Calculated properties

RhCl3(ads) on (Al,Rh)-terminated RhAl(110) with Cl preadsorbed at 5.9 nm⁻², surface cell area 1.01 nm² by rev-vdW-DF2 (remark: an adsorbed state may be short-lived) -> shortest Rh–Al bond length between adsorbate and surface 2.41 angstrom, shortest rhodium-rhodium bond from adsorbate to surface 2.83 angstrom, shortest Cl–Rh bond length between adsorbate and surface 2.44 angstrom, shortest Cl–Al bond length between adsorbate and surface 2.68 angstrom, largest Rh-Cl bond length inside the adsorbate 2.47 angstrom